1. MgScCrS4 in Imma, Zr substituting for Sc, 1 in 4: r2SCAN+rVV10 substitution energy 1.21 eV
2. BeSb2 in C2/c, Se substituting for Sb (site 2 of 5), 1 in 32: SevenNet-l3i5 (machine-learned potential) substitution energy -0.76 eV
3. Ti5Ge3 in #193, Cu on the Ti site (15-fold site), on 1 of 20 sublattice sites: vdW-DF3-opt1 (remark: doubtful: it includes the strain energy of another functional's geometry) substitution energy 1.80 eV
4. VPd4Cu3 in #51, Nb on the vanadium site, on 1 of 4 sublattice sites: SevenNet-l3i5 (machine-learned potential) substitution energy -0.59 eV
5. Mg2La in #194, Al on the Mg site (site 1 of 2), on 1 of 24 sublattice sites: DFT-r2SCAN substitution energy -0.44 eV
6. ordered Mg0.4Cd0.2Zn0.4Te in #119, Cu on the Mg site, on 1 of 10 sublattice sites: DFT-PBEsol substitution energy 2.25 eV
7. Hf2Mn3Ga in P63/mmc, Pb substituting for Ga, 1 in 6: DFT-r2SCAN substitution energy 2.28 eV
8. In5GaP3As3 in Pmm2, Te substituting for P (site 3 of 3), 1 in 6: DFT-r2SCAN (remark: doubtful) substitution energy 0.79 eV